compound, space group, method, result
B1 Fe1 N1 O1, P4/nmm, r2SCAN meta-GGA, reflectivity (450 nm) 25 %; reflectivity (550 nm) 27 %; reflectivity (633 nm) 35 %; reflectivity (650 nm) 37 %
Mn2Te2Se, R-3m, r2SCAN+rVV10, avg. Bader charge (Mn) 1.02 e; avg. Bader charge (Te) -0.49 e; avg. Bader charge (Se) -1.05 e
Ga3 Ge2 In3 Pt1, P-62m, r2SCAN meta-GGA, unscreened Drude plasma energy 5.87 eV; lowest of the three principal unscreened plasma energies 5.46 eV; lowest plasmon frequency 13.86 eV; plasmonic FOM (−Re ε/Im ε) at 633 nm 0.72; solar absorptance of an opaque sample 21 %; daylight transmission at 10 nm thickness 10 %
Hf4Zr3In, Immm, r2SCAN meta-GGA, modulus of rigidity 45.5 GPa; tensile modulus 119 GPa; Poisson's ratio ν 0.31; crystallographic density D_x 10.2 g/cm³; bulk modulus B 103 GPa; elastic anisotropy index Aᵁ 1.5
Cr5Rh6Ga, Immm, r2SCAN meta-GGA, average atomic basin volume of chromium from Bader analysis 10.3 Å³; average atomic basin volume of rhodium from Bader analysis 16.7 Å³; average atomic basin volume of gallium from Bader analysis 11.3 Å³
C14H26Cu2N4O10, P-1, r2SCAN+rVV10, n(C 2p) per atom summed over filled states 2.5; centroid of the occupied C 2p PDOS (E_VBM = 0) -5.87 eV; n(O 2p) per atom summed over filled states 4.8; centroid of the occupied O 2p PDOS (E_VBM = 0) -4.44 eV
Ti2Co3Zn, P4/mmm, r2SCAN meta-GGA, mean imaginary part of the interband dielectric function from 800 to 2500 nm 23
Mo1 O4 Rh1, I41md, r2SCAN+U, m_h (∥ ab) 1.4 m₀; hole eff. mass (c direction) 1.3 m₀
C27H24FeN2, P1, r2SCAN + SOC, r2SCAN E_g w/ SOC 2.26 eV
Ca2 Fe1 O4, I4/mmm, r2SCAN+U, position of the reflectivity dip 680 nm; minimum reflectance of the dip 10 %
Hf1 N4 Sc4, I4/m, r2SCAN meta-GGA, scandium 3d density of states at the Fermi energy per eV per scandium atom 0.38; hafnium 5d density of states at the Fermi energy per eV per hafnium atom 0.56; nitrogen 2p density of states at the Fermi energy per eV per nitrogen atom 0.046
Ba2 F2 O2 Zn1, I4/mmm, r2SCAN meta-GGA, shortest Zn–O bond length 2.02 Å; shortest Zn–F bond length 2.49 Å; shortest Ba–O bond length 2.70 Å
Ce1 O8 S2 Tl1, R-3m, r2SCAN+U shifted to the HSE06 gap, static refractive index n(0) 1.70; clamped-ion dielectric permittivity ε(∞) 2.88; index of refraction n for 589 nm light 1.71; long-wavelength birefringence 0.004; optical anisotropy Δn (589 nm) 0.004; Abbe no. 74
AgInF4, Cmmm, r2SCAN shifted to the HSE06 gap, optical absorption edge at 1 μm⁻¹ (direct transitions only) 3.42 eV; computed absorption onset energy minus bandgap 0.50 eV; optical absorption edge at 10 μm⁻¹ (direct transitions only) 6.39 eV; α_dir(589 nm) 0.00 per μm; ideal solar cell efficiency for a 0.5 μm thick absorber with direct absorption only 2.0 %
As1 Na1 Nb2 O8, P21/c, r2SCAN meta-GGA, principal component of the electric field gradient at the sodium site -0.72 ×10²¹ V/m²; EFG asymmetry parameter η at the Na site 0.85; absolute value of the nuclear quadrupole coupling constant of sodium 1.80 MHz; Na NQR frequency ν_NQR (highest line) 1.00 MHz; principal component of the electric field gradient at the arsenic site 3.89 ×10²¹ V/m²; EFG asymmetry parameter η at the As site 0.11
Mn3 Si1, Fm-3m, r2SCAN meta-GGA, CIE 1976 lightness 73; a* value -2; b* (CIELAB color) -7; chroma (C*_ab) 7
Ga3 In1 La2 Zn4, P-4m2, r2SCAN meta-GGA, atomic volume 20.3 A^3/atom
Fe2 Pd1 Ti3, P4/mmm, r2SCAN meta-GGA, modulus of rigidity 59.0 GPa; tensile modulus 155 GPa; Poisson's ratio ν 0.32; crystallographic density D_x 7.06 g/cm³; bulk modulus B 140 GPa; elastic anisotropy index Aᵁ 0.02
F7 Nb1 Rb3, Cm, r2SCAN meta-GGA, n(Rb 4p) per atom summed over filled states 6.0; centroid of the occupied Rb 4p PDOS (E_VBM = 0) -11.98 eV; n(Nb 4d) per atom summed over filled states 2.5; centroid of the occupied Nb 4d PDOS (E_VBM = 0) -5.57 eV; n(F 2p) per atom summed over filled states 5.6; centroid of the occupied F 2p PDOS (E_VBM = 0) -6.26 eV
Br3 Ca1 Cs2 I1, Immm, r2SCAN+rVV10 shifted to the HSE06 gap, static refractive index n(0) 1.70; clamped-ion dielectric permittivity ε(∞) 2.89; index of refraction n for 589 nm light 1.73; long-wavelength birefringence 0.013; optical anisotropy Δn (589 nm) 0.016; Abbe no. 32
Pt4 V1 W1, P4/mmm, r2SCAN meta-GGA, formation energy per atom -0.45 eV atom⁻¹
B2 Fe1 Ru5 Ta2, P4/mbm, r2SCAN + SOC, magneto-crystalline anisotropy energy density K_MCA -0.92 MJ/m³; magnetic anisotropy ΔE -0.73 meV per magnetic atom
Al4 Au2 Sr3, C2/m, r2SCAN meta-GGA, reflectivity (450 nm) 33 %; reflectivity (550 nm) 62 %; reflectivity (633 nm) 72 %; reflectivity (650 nm) 73 %
As1 Si1 Te2 Zr2, P-4m2, r2SCAN+rVV10, "free-carrier plasma frequency 3.91 eV; v_F,rms 7.77 ×10⁵ m/s; figure of merit ρ_0λ 25.3 ×10⁻¹⁶ Ω m²; ω_p,min 1.23 eV; maximum plasma frequency 4.71 eV; ρλ product along the best axis 17.5 ×10⁻¹⁶ Ω m²"